Q: What does r²SCAN+rVV10 give for Sr5GeSb2 [Pnma]?
A: The ∂E_g/∂p is -48.3 meV/GPa, the calculated V(dE_g/dV) is 1.39 eV, the calculated hydrostatic deformation potential of the lowest direct gap (dE/d ln V) is 1.39 eV and the modulus of hydrostatic compression is 28.8 GPa.

Q: What does r²SCAN+rVV10 give for SrLaAsSe [R3m, #160]?
A: The ∂E_g/∂p is -42.9 meV/GPa, the calculated V(dE_g/dV) is 2.38 eV, the calculated hydrostatic deformation potential of the lowest direct gap (dE/d ln V) is 2.39 eV and the modulus of hydrostatic compression is 55.5 GPa.

Task: estimate the r²SCAN+rVV10 result for C12H16Cu3N16O2 [C2/m, #12].
Answer: ∂E_g/∂p 103 meV/GPa, calculated V(dE_g/dV) -3.09 eV, calculated hydrostatic deformation potential of the lowest direct gap (dE/d ln V) -3.04 eV and modulus of hydrostatic compression 30.0 GPa

Q: What does r²SCAN+rVV10 give for C8H18BrLiN2O4 [Fdd2, #43]?
A: The ∂E_g/∂p is 59.4 meV/GPa, the calculated V(dE_g/dV) is -0.85 eV, the calculated hydrostatic deformation potential of the lowest direct gap (dE/d ln V) is -0.79 eV and the modulus of hydrostatic compression is 14.3 GPa.

Q: What does r²SCAN+rVV10 give for C5H9N2O8Tm [C222_1, #20] (remark: 4f levels left out)?
A: The ∂E_g/∂p is -27.7 meV/GPa, the calculated V(dE_g/dV) is 1.29 eV, the calculated hydrostatic deformation potential of the lowest direct gap (dE/d ln V) is 0.84 eV and the modulus of hydrostatic compression is 46.4 GPa.

Q: What does r²SCAN give for monoclinic AlNbO4?
A: The ∂E_g/∂p is 5.3 meV/GPa, the calculated V(dE_g/dV) is -1.02 eV, the calculated hydrostatic deformation potential of the lowest direct gap (dE/d ln V) is -1.79 eV and the modulus of hydrostatic compression is 193 GPa.

Q: What does r²SCAN give for half-Heusler HfPtGe [F-43m]?
A: The ∂E_g/∂p is 11.1 meV/GPa, the calculated V(dE_g/dV) is -1.83 eV, the calculated hydrostatic deformation potential of the lowest direct gap (dE/d ln V) is -9.16 eV and the modulus of hydrostatic compression is 164 GPa.

Task: estimate the r²SCAN result for SrSnO3 [R-3c].
Answer: ∂E_g/∂p 69.3 meV/GPa, calculated V(dE_g/dV) -11.3 eV, calculated hydrostatic deformation potential of the lowest direct gap (dE/d ln V) -11.8 eV and modulus of hydrostatic compression 163 GPa

Q: What does r²SCAN give for KNOF2 [Pnma]?
A: The ∂E_g/∂p is 8.9 meV/GPa, the calculated V(dE_g/dV) is -0.16 eV, the calculated hydrostatic deformation potential of the lowest direct gap (dE/d ln V) is -0.05 eV and the modulus of hydrostatic compression is 17.6 GPa.

Q: What does r²SCAN+U give for Ba2SrCr2O6 [I4/mmm, #139]?
A: The ∂E_g/∂p is -36.0 meV/GPa, the calculated V(dE_g/dV) is 4.04 eV, the calculated hydrostatic deformation potential of the lowest direct gap (dE/d ln V) is 4.04 eV, the volume scaling exponent of the magnetic moment is 0.13 and the modulus of hydrostatic compression is 112 GPa.

Task: estimate the r²SCAN+rVV10 result for BiAsSe3 [R3m, #160].
Answer: ∂E_g/∂p -126 meV/GPa, calculated V(dE_g/dV) 4.06 eV, calculated hydrostatic deformation potential of the lowest direct gap (dE/d ln V) 4.06 eV and modulus of hydrostatic compression 32.1 GPa

Task: estimate the r²SCAN+rVV10 result for KZnAs [P-6m2, #187].
Answer: ∂E_g/∂p 94.1 meV/GPa, calculated V(dE_g/dV) -3.17 eV, calculated hydrostatic deformation potential of the lowest direct gap (dE/d ln V) -3.64 eV and modulus of hydrostatic compression 33.7 GPa

Q: What does r²SCAN give for AgHg2PO4 [Pbam]?
A: The ∂E_g/∂p is 6.8 meV/GPa, the calculated V(dE_g/dV) is -0.43 eV, the calculated hydrostatic deformation potential of the lowest direct gap (dE/d ln V) is -0.43 eV and the modulus of hydrostatic compression is 62.5 GPa.

Task: estimate the r²SCAN+rVV10 result for Bi2ZnTiO6 [Cm, #8].
Answer: ∂E_g/∂p -66.8 meV/GPa, calculated V(dE_g/dV) 4.66 eV, calculated hydrostatic deformation potential of the lowest direct gap (dE/d ln V) 3.46 eV and modulus of hydrostatic compression 69.7 GPa

Q: What does r²SCAN give for Cs2Rb3IO6 [C2/m, #12]?
A: The ∂E_g/∂p is 135 meV/GPa, the calculated V(dE_g/dV) is -5.20 eV, the calculated hydrostatic deformation potential of the lowest direct gap (dE/d ln V) is -4.94 eV and the modulus of hydrostatic compression is 38.5 GPa.

Task: estimate the r²SCAN result for Rb2HgB9Se9 [P-1, #2].
Answer: ∂E_g/∂p -17.2 meV/GPa, calculated V(dE_g/dV) 0.18 eV, calculated hydrostatic deformation potential of the lowest direct gap (dE/d ln V) -0.12 eV and modulus of hydrostatic compression 10.5 GPa

Task: estimate the r²SCAN result for AgCuVO4 [Pnma].
Answer: ∂E_g/∂p 4.4 meV/GPa, calculated V(dE_g/dV) -0.42 eV, calculated hydrostatic deformation potential of the lowest direct gap (dE/d ln V) -0.40 eV, volume scaling exponent of the magnetic moment 0.06 and modulus of hydrostatic compression 96.9 GPa

Q: What does r²SCAN give for Zn3Al2Se6 [R3, #146]?
A: The ∂E_g/∂p is 100 meV/GPa, the calculated V(dE_g/dV) is -4.60 eV, the calculated hydrostatic deformation potential of the lowest direct gap (dE/d ln V) is -4.68 eV and the modulus of hydrostatic compression is 46.0 GPa.

Q: What does r²SCAN+rVV10 give for K3Na2SnAs3 [Cmce, #64]?
A: The ∂E_g/∂p is 120 meV/GPa, the calculated V(dE_g/dV) is -2.81 eV, the calculated hydrostatic deformation potential of the lowest direct gap (dE/d ln V) is -2.38 eV and the modulus of hydrostatic compression is 23.4 GPa.

Q: What does r²SCAN give for Cs2PbO3 [Cmcm, #63]?
A: The ∂E_g/∂p is 66.5 meV/GPa, the calculated V(dE_g/dV) is -2.78 eV, the calculated hydrostatic deformation potential of the lowest direct gap (dE/d ln V) is -2.92 eV and the modulus of hydrostatic compression is 41.8 GPa.

Task: estimate the r²SCAN result for paracelsian (BaAl2Si2O8).
Answer: ∂E_g/∂p 58.9 meV/GPa, calculated V(dE_g/dV) -4.20 eV, calculated hydrostatic deformation potential of the lowest direct gap (dE/d ln V) -4.08 eV and modulus of hydrostatic compression 71.2 GPa

Q: What does r²SCAN give for Na2SrP4O12 [P4/nbm, #125]?
A: The ∂E_g/∂p is 56.0 meV/GPa, the calculated V(dE_g/dV) is -3.45 eV, the calculated hydrostatic deformation potential of the lowest direct gap (dE/d ln V) is -3.45 eV and the modulus of hydrostatic compression is 61.6 GPa.

Task: estimate the r²SCAN+rVV10 result for C9H16N3O2P [P2_1, #4].
Answer: ∂E_g/∂p -138 meV/GPa, calculated V(dE_g/dV) 1.91 eV, calculated hydrostatic deformation potential of the lowest direct gap (dE/d ln V) 1.45 eV and modulus of hydrostatic compression 13.8 GPa

Task: estimate the r²SCAN result for CaBiF6 [R-3].
Answer: ∂E_g/∂p 106 meV/GPa, calculated V(dE_g/dV) -0.27 eV, calculated hydrostatic deformation potential of the lowest direct gap (dE/d ln V) 0.00 eV, volume scaling exponent of the magnetic moment -0.01 and modulus of hydrostatic compression 2.5 GPa